{"compound": "InGaZnO4", "space_group": "P2/m", "system": "Al on Ga's site, Ga and Zn ordered in rows, charge 0, atom: O with 1 Al at 1.80 Å, 2 Zn at 1.98 Å and 1 Ga at 2.18 Å, 1.8 Å from the defect", "method": "HSE06 ΔSCF on r2SCAN geometries", "remark": "such values missed their lab check", "O 1s XPS chemical shift vs. the equivalent site in the defect-free crystal [eV]": -0.09, "O 1s binding energy minus its site-averaged value in the defect-free lattice [eV]": -0.03}
{"compound": "a-Al2O3 with a surface OH coverage of 7.2 per nm²", "system": "bis(tert-butylimido)bis(dimethylamido)molybdenum adsorbed on a full inhibitor layer of aniline (bound by aniline + OH* → C6H6N* + H2O; 4.5 per nm²), 1.11 nm² cell, gas at 10 Pa", "method": "transition-state theory on r2SCAN+rVV10", "remark": "not checked against measurements; crowded by its periodic images; one patch of a glass that a learned potential made; the slab has a lower form; with estimated vibrations", "log10 of the equilibrium fractional coverage by the intact molecule at 250 °C, ignoring reactions": -8.9}
{"compound": "gas-phase reaction BCl2(OtBu) → BCl2 + OtBu", "method": "a collision-limit estimate on PBE0-D3(BJ)", "remark": "not checked against measurements", "log10 of the upper limit to the high-pressure-limit rate constant (s⁻¹) at 200 °C": -40.1, "log10 of the upper limit to the high-pressure-limit rate constant (s⁻¹) at 300 °C": -29.7, "log10 of the upper limit to the high-pressure-limit rate constant (s⁻¹) at 400 °C": -22.3}
{"compound": "pre-reactive complex for the protonolysis reaction HfF4 + CH3OH → Hf(CH3O)F3 + HF in the gas phase", "system": "singlet", "method": "ωB97M-V//ωB97X-D3(BJ)", "remark": "not checked against measurements", "relative enthalpy at 298 K (vs. separated reactants) [kJ mol⁻¹]": -88.3}
{"compound": "dissociative (e,2e) ionization of gas-phase Rh(NH2) to Rh⁺ and neutral NH2", "method": "CCSD(T)//ωB97X-D3(BJ)", "remark": "not checked against measurements; an atom's spin-orbit lowering may be too small", "reaction threshold energy from thermochemistry at 0 K [eV]": 9.98}
{"compound": "gaseous TiO", "system": "name: titanium monoxide", "method": "ωB97M-V without VV10//ωB97X-D3(BJ)", "remark": "not checked against measurements", "average static electronic dipole polarizability [Å^3]": 13.7}
{"compound": "copper (Cu)", "space_group": "Fm-3m", "system": "interstitial copper atom at the 1/2⟨110⟩ edge dislocation, Burgers vector 1/2⟨110⟩, line along ⟨112⟩, glide plane (111), one defect per 8.7 Å of line", "method": "r2SCAN on PBEsol geometries", "remark": "this method missed its lab check; may not be converged with the cell's size", "segregation energy to the dislocation, sign chosen so that positive means attraction [eV]": 1.85}
{"compound": "zinc blende Si0.5Ge0.5", "system": "nickel dopant on a silicon site (Ni_{Si}), an ordered alloy, net spin 2 μB at charge 0 and 1 μB at charge -1", "method": "HSE06", "remark": "the same atoms are lower as another defect; the spin is unsure; such energies were too low in their lab check", "vertical emission energy for radiative electron capture at charge state 0 [eV]": 0.61, "vertical defect-to-conduction-band transition energy, initial charge -1 [eV]": 0.88, "vertical emission energy for radiative hole capture at charge state -1 [eV]": 0.21, "vertical photoionization energy for hole emission from charge state 0 [eV]": 0.49}
{"compound": "a-InGaZnO (In:Ga:Zn = 3:1:2)", "system": "O atom (bonded to 2 In and 1 Zn at 1.89 to 2.12 Å), defect-free, quenched sample 2", "method": "LAK on r2SCAN geometries", "remark": "such values missed their lab check; a learned potential made the glass", "¹⁷O C_Q [MHz]": 3.67}
{"compound": "Ir(hfac) adsorbed on Ir(111)", "system": "hfac: hexafluoroacetylacetonate", "method": "RPBE//rev-vdW-DF2", "remark": "the same calculation in rev-vdW-DF2 missed its lab check", "formation energy E_f with respect to solid iridium and gaseous H2O, CH4, HF and H2 [eV]": 11.97}
{"compound": "α-cristobalite SiO2(101) surface with 4.9 single silanol groups per nm²", "system": "Sn atom (in C4H13N2Sn; bonded to H and 2 N, and to O of the surface) of the adsorbed product of the step O-Sn(NMe2)3* → O-SnH(NMe2)2* + MeN=CH2 (earlier: Sn(NMe2)4 binds at O-H and loses NMe2 as HNMe2), coverage 0.61 per nm²", "method": "HSE06 ΔSCF on r2SCAN+rVV10 geometries", "remark": "its lab check passed, but had no case like this; its calibration, in a metal, may not carry over; the product may have lower forms", "EB(Sn 3d5/2) (adsorbate-free surface E_vac = 0, calibrated to one experimental line) [eV]": 493.22}
{"compound": "gaseous SiClBr3⁻", "system": "doublet, anion of: tribromochlorosilane", "method": "ωB97X-D3(BJ)", "d(Si–Cl) [Å]": 2.101, "shortest centre–ligand Si–Br bond distance [Å]": 2.277, "longest centre–ligand distance r_max(Si–Br) [Å]": 2.428, "θ_min(Br–Si–Br) [deg]": 99, "maximum Br-Si-Br angle [deg]": 152, "smallest Br–Si–Cl valence angle [deg]": 98}
{"compound": "gas-phase dissociation SiCl3(StBu)⁺ → SiCl3⁺ + StBu", "method": "ωB97M-V//ωB97X-D3(BJ)", "remark": "not checked against measurements", "dissociation energy (T = 0 K) [eV]": 2.54}
{"compound": "electron-impact fragmentation of SeH(SH) gas into the cation Se(SH)⁺ and the atomic anion H⁻", "method": "B2GP-PLYP-D3(BJ)//ωB97X-D3(BJ)", "remark": "not checked against measurements; a ground state's spin is unsure", "reaction threshold energy from thermochemistry at 0 K [eV]": 11.27}
{"compound": "anatase titanium(IV) oxide", "system": "iron dopant on a titanium site (Fe_{Ti}), charge +2, spin 2, about Cs symmetry, nucleus: Ti with 6 O at 1.89 to 2.03 Å, 3.02 Å from the atom with the most spin", "method": "DD-PBE0 on HSE06 geometries", "remark": "a lower, rearranged state exists", "spin-up minus spin-down electron count in the atom's Voronoi cell [electrons]": 0.005}
{"compound": "4H-carborundum", "system": "chlorine–vacancy defect pair (Cl_{C}–V_{Si}), 4H polytype, charge -1, on the Si site with 4 C at 1.88 to 1.89 Å and the C site with 4 Si at 1.88 to 1.90 Å, atom: C with 3 Si at 1.78 to 1.79 Å, 2.1 Å from the defect", "method": "HSE06 ΔSCF on r2SCAN geometries", "remark": "such values missed their lab check", "C 1s XPS chemical shift vs. the equivalent site in the defect-free crystal [eV]": -2.31, "C 1s binding energy minus its site-averaged value in the defect-free lattice [eV]": -2.34}